Computed values

When Pb2Pa2O7 [Cmmm] (gap: HSE06, wavelength: 589, thickness: 500) is calculated with an independent-particle absorption spectrum (r2SCAN, shifted to HSE06's gap), the calculated absorption onset relative to the band gap is 0.89 eV, the real refractive index (589 nm) is 2.35 and the birefringence at a wavelength of 589 nm is 0.153. When perovskite CrYO3 is calculated with an independent-particle absorption spectrum (r2SCAN, shifted to HSE06's gap), the calculated absorption onset relative to the band gap is 0.23 eV, the birefringence at a wavelength of 589 nm is 0.038 and the real refractive index (589 nm) is 2.13. When CaSrSi [Pnma, no. 62] is calculated with an independent-particle absorption spectrum (r2SCAN, shifted to HSE06's gap), the calculated absorption onset relative to the band gap is 0.06 eV. We ran an independent-particle absorption spectrum (r2SCAN, shifted to HSE06's gap) on Mo2TeSe3 [P3m1] and found that its calculated absorption onset relative to the band gap is 0.58 eV, its birefringence at a wavelength of 589 nm is 1.025 and its real refractive index (589 nm) is 4.49. We ran an independent-particle absorption spectrum (r2SCAN, shifted to HSE06's gap) on hexagonal YGaO3 [P63cm] and found that its calculated absorption onset relative to the band gap is 0.24 eV, its birefringence at a wavelength of 589 nm is 0.008 and its real refractive index (589 nm) is 1.94. When CdCu2SiTe2S2 [Fmm2, no. 42] (gap: HSE06, wavelength: 589, thickness: 500) is calculated with an independent-particle absorption spectrum (r2SCAN, shifted to HSE06's gap), the calculated absorption onset relative to the band gap is 0.37 eV, the real refractive index (589 nm) is 3.09 and the birefringence at a wavelength of 589 nm is 0.236. We ran an independent-particle absorption spectrum (r2SCAN+rVV10, shifted to HSE06's gap) on chalcopyrite AgAlS2 [I-42d] and found that its calculated absorption onset relative to the band gap is 0.18 eV, its birefringence at a wavelength of 589 nm is 0.066 and its real refractive index (589 nm) is 2.37. In the lab, it shows a refractive index of 2.3 (chalcopyrite). When Al2Ca3O6 [R-3m, no. 166] is calculated with an independent-particle absorption spectrum (r2SCAN+rVV10, shifted to HSE06's gap), the calculated absorption onset relative to the band gap is 0.58 eV, the birefringence at a wavelength of 589 nm is 0.021 and the real refractive index (589 nm) is 1.74. Experimentally, Al2Ca3O6 (cubic, Pa-3) has a refractive index of 1.71 (clinker mineral). We ran an independent-particle absorption spectrum (r2SCAN, shifted to HSE06's gap) on W2AgYO8 [C2/m, no. 12] and found that its calculated absorption onset relative to the band gap is 0.19 eV, its birefringence at a wavelength of 589 nm is 0.051 and its real refractive index (589 nm) is 2.17. We ran r²SCAN on HgP [R-3m, no. 166] (gap: own, wavelength: 589, thickness: 500) and found that its calculated absorption onset relative to the band gap is 0.52 eV, its calculated Kane energy EP of the lowest direct interband transition is 2.38 eV, its real refractive index (589 nm) is 3.81 and its birefringence at a wavelength of 589 nm is 0.335. We ran an independent-particle absorption spectrum (r2SCAN+U, shifted to HSE06's gap) on Fe9O10 [P-1] (gap: HSE06, wavelength: 589, thickness: 500) and found that its calculated absorption onset relative to the band gap is 0.11 eV, its real refractive index (589 nm) is 2.25 and its birefringence at a wavelength of 589 nm is 0.622. We ran an independent-particle absorption spectrum (r2SCAN, shifted to HSE06's gap) on ordered Hg0.25Cd0.75Se [P-43m, no. 215] and found that its calculated absorption onset relative to the band gap is 0.02 eV.